ZrN/1.8 nm HfO₂/0.7 nm SiO₂ (cap plane: 1 Zr, O-plane vacancies: 3, contact-plane vacancies: 4, 2nd plane: 2 C) by our DFT code (PBE) -> threshold gate voltage 0.279 V, log₁₀ of the leakage current density through the gate stack -3.80 A/cm², effective work function 4.48 eV, work of separation per unit area 8.69 J m-2
HfN/2.6 nm HfO₂/0.4 nm SiO₂ gate stack with 2 N in the O layer by drift-diffusion with the PBEsol/HSE06 barrier -> threshold gate voltage -0.0797 V, channel charge Q_ch/q 14.2 10¹²/cm²
SiO₂(1 nm)/HfO₂(2.2 nm)/MoC structure whose capping and contact planes respectively contain 2 Y and 4 Ti by VASP (PBE) -> threshold gate voltage -0.324 V, log₁₀ of the leakage current density through the gate stack -4.39 A/cm², effective work function 3.90 eV
TiN-gated stack of 2.1-nm-thick HfO₂ on 0.5-nm-thick SiO₂ containing 2 oxygen-plane N, 4 contact-plane Hf and 2 second-plane vacancies by VASP (PBE) -> threshold gate voltage -0.206 V, log₁₀ of the leakage current density through the gate stack -1.86 A/cm², channel charge Q_ch/q 16.7 10¹²/cm², effective work function 3.99 eV
WC/HfO₂ (2.3 nm)/SiO₂ (0.5 nm) with 1 Y in the cap plane and 3 N in the oxygen plane by VASP (PBE) -> threshold gate voltage 0.419 V, log₁₀ of the leakage current density through the gate stack -5.62 A/cm², effective work function 4.62 eV
TiC-gated MOS stack of 2-nm-thick HfO₂ on 0.7-nm-thick SiO₂ incorporating 3 N at the oxygen plane, 4 Al at the contact plane and 2 B at the second atomic plane by VASP (PBE) -> threshold gate voltage 0.170 V, log₁₀ of the leakage current density through the gate stack -4.20 A/cm², channel charge Q_ch/q 7.90 10¹²/cm², effective work function 4.38 eV
TaC-gated stack (high-k: 1.4 nm HfO₂, IL: 0.4 nm SiO₂) incorporating 2 N (O plane) and 3 Ru (contact plane) by VASP (PBE) -> threshold gate voltage 0.0816 V, channel charge Q_ch/q 14.4 10¹²/cm², effective work function 4.27 eV
NbN-gated MOS stack of 1.4-nm-thick HfO₂ on 0.8-nm-thick SiO₂ incorporating 3 N at the oxygen plane, 4 Hf at the contact plane and 4 C at the second atomic plane by drift-diffusion with the PBEsol barrier (HSE06 oxide band edges) -> threshold gate voltage -0.394 V